Computed values

* O vacancy near the SiO2/Si(001) interface (model 3), 5.7 Å into the amorphous SiO2 from interface 1, total charge +1, reaction: Si-H-Si → Si-Si + H on a nearby anion: r2SCAN + transition-state theory with a kT/h prefactor (remark: one path at one site in one model; not checked against measurements) log10 of the forward rate constant (s⁻¹) from the ZPE-corrected barrier at 125 °C -18.0, log10 of the forward rate constant (s⁻¹) from the ZPE-corrected barrier at 400 °C -5.1, log10(k_rev/s⁻¹) with zero-point energy correction at 125 °C -7.6, log10(k_rev/s⁻¹) with zero-point energy correction at 400 °C 1.0
* threefold-coordinated Ga atom with one dangling bond and three N neighbours, near the interface between SiO2 and the polar faces of Al0.25Ga0.75N, 0.6 Å into the Al0.25Ga0.75N from interface 1, the metal face, (0001), of Al0.25Ga0.75N against SiO2, total charge 0, reaction: among the atoms of Ga-H + HF, a step that breaks Ga-H and O-H and forms Al-F, Ga-O, Ga-O and H-H: r2SCAN+rVV10 + transition-state theory with a kT/h prefactor (remark: one path at one site in one model; a more direct path may be much lower; may include a change elsewhere in the stack; more than one step, with one saddle converged; not checked against measurements) log10 of the forward rate constant (s⁻¹) from the ZPE-corrected barrier at 125 °C 4.0, log10 of the forward rate constant (s⁻¹) from the ZPE-corrected barrier at 400 °C 7.9, log10(k_rev/s⁻¹) with zero-point energy correction at 125 °C 9.0, log10(k_rev/s⁻¹) with zero-point energy correction at 400 °C 10.8
* dangling bond on a silicon atom with two nitrogen and one oxygen nearest neighbors, in the vicinity of the Si4O5N2/Si(001) interface, 4.1 Å into the amorphous Si4O5N2 from interface 1, total charge 0, reaction: Si-H + HCl → Si-Cl + H2: HISS + transition-state theory with a kT/h prefactor (remark: one path at one site in one model; not checked against measurements) log10 of the forward rate constant (s⁻¹) from the ZPE-corrected barrier at 125 °C 3.6, log10 of the forward rate constant (s⁻¹) from the ZPE-corrected barrier at 400 °C 7.6, log10(k_rev/s⁻¹) with zero-point energy correction at 125 °C 3.7, log10(k_rev/s⁻¹) with zero-point energy correction at 400 °C 7.7
* threefold-coordinated Si atom with one dangling bond and three C neighbours, near the interface between SiO2 and 4H-SiC(11-20), 0.8 Å into the 4H-SiC from interface 1, total charge 0, reaction: Si-H + HF → Si-F + H2: r2SCAN+rVV10 + transition-state theory with a kT/h prefactor (remark: one path at one site in one model; not checked against measurements) log10 of the forward rate constant (s⁻¹) from the ZPE-corrected barrier at 125 °C -10.3, log10 of the forward rate constant (s⁻¹) from the ZPE-corrected barrier at 400 °C -0.6, log10(k_rev/s⁻¹) with zero-point energy correction at 125 °C -3.9, log10(k_rev/s⁻¹) with zero-point energy correction at 400 °C 3.2
* an O vacancy near the interface of amorphous La2O3 on amorphous SiO2, 5.9 Å into the amorphous SiO2 from interface 1, total charge +1, reaction: Si-H-Si → Si-Si + H on a nearby anion: r2SCAN + transition-state theory with a kT/h prefactor (remark: one path at one site in one model; not checked against measurements) log10 of the forward rate constant (s⁻¹) from the ZPE-corrected barrier at 125 °C -16.4, log10 of the forward rate constant (s⁻¹) from the ZPE-corrected barrier at 400 °C -4.2
* vacant O site near the interface of SiO2 on the (001) surface of Si0.75Ge0.25 strained to Si, 2.0 Å into the amorphous SiO2 from interface 1, total charge 0, reaction: Si-Si + HCl → Si-Cl + H-Si: HSE06 + transition-state theory with a kT/h prefactor (remark: one path at one site in one model; may include a change elsewhere in the stack; not checked against measurements) log10 of the forward rate constant (s⁻¹) from the ZPE-corrected barrier at 125 °C 0.6, log10 of the forward rate constant (s⁻¹) from the ZPE-corrected barrier at 400 °C 5.8, log10(k_rev/s⁻¹) with zero-point energy correction at 125 °C -16.3, log10(k_rev/s⁻¹) with zero-point energy correction at 400 °C -4.2
* intact Al–O bond near the amorphous Al2O3/amorphous SiO2 interface, 0.6 Å into the amorphous Al2O3 from interface 1, total charge 0, reaction: among the atoms of Al-O + HF, a step that breaks Al-O, Al-O, Al-F and O-H and forms Al-F, Al-F, O-H and O-H: r2SCAN + transition-state theory with a kT/h prefactor (remark: one path at one site in one model; a more direct path may be much lower; not checked against measurements) log10 of the forward rate constant (s⁻¹) from the ZPE-corrected barrier at 125 °C -19.9, log10 of the forward rate constant (s⁻¹) from the ZPE-corrected barrier at 400 °C -6.2, log10(k_rev/s⁻¹) with zero-point energy correction at 125 °C -15.4, log10(k_rev/s⁻¹) with zero-point energy correction at 400 °C -3.6
* Ge DB with Ge_2O backbonding near the GeO2/Ge(001) interface, 0.9 Å into the Ge from interface 1, total charge 0, reaction: Ge-F + H2O → Ge-OH + HF: RPBE + transition-state theory with a kT/h prefactor (remark: one path at one site in one model; not checked against measurements) log10 of the forward rate constant (s⁻¹) from the ZPE-corrected barrier at 125 °C 4.7, log10 of the forward rate constant (s⁻¹) from the ZPE-corrected barrier at 400 °C 8.3, log10(k_rev/s⁻¹) with zero-point energy correction at 125 °C 4.5, log10(k_rev/s⁻¹) with zero-point energy correction at 400 °C 8.2
* near-interfacial V_O in Si0.5Ge0.5(001)/SiO2/HfO2 (Si0.5Ge0.5 pseudomorphic to Si), 0.7 Å into the amorphous SiO2 from interface 1, the upper (001) face of Si0.5Ge0.5 against SiO2, total charge 0, reaction: Si-Si + H2O → Si-OH + H-Si: HSE06 + transition-state theory with a kT/h prefactor (remark: one path at one site in one model; not checked against measurements) log10 of the forward rate constant (s⁻¹) from the ZPE-corrected barrier at 125 °C 4.3, log10 of the forward rate constant (s⁻¹) from the ZPE-corrected barrier at 400 °C 8.0, log10(k_rev/s⁻¹) with zero-point energy correction at 125 °C -12.8, log10(k_rev/s⁻¹) with zero-point energy correction at 400 °C -2.0
* Ge dangling bond bonded to two Si atoms and one Ge atom near the interface between SiO2 and fully relaxed Si0.25Ge0.75(001), 0.9 Å into the Si0.25Ge0.75 from interface 1, total charge 0, reaction: Ge• + H2O → Ge-OH + H: r2SCAN+rVV10 + transition-state theory with a kT/h prefactor (remark: one path at one site in one model; the released atom ends up bonded, not free; not checked against measurements) log10 of the forward rate constant (s⁻¹) from the ZPE-corrected barrier at 125 °C 3.3, log10 of the forward rate constant (s⁻¹) from the ZPE-corrected barrier at 400 °C 7.5
* vacant O site near the interface of SiO2 on the (001) surface of Si0.5Ge0.5 strained to Si, 0.9 Å into the Si0.5Ge0.5 from interface 1, total charge 0, reaction: Si-Si + HCl → Si-Cl + H-Si: HSE06 + transition-state theory with a kT/h prefactor (remark: one path at one site in one model; not checked against measurements) log10 of the forward rate constant (s⁻¹) from the ZPE-corrected barrier at 125 °C 6.1, log10 of the forward rate constant (s⁻¹) from the ZPE-corrected barrier at 400 °C 9.1, log10(k_rev/s⁻¹) with zero-point energy correction at 125 °C -10.4, log10(k_rev/s⁻¹) with zero-point energy correction at 400 °C -0.6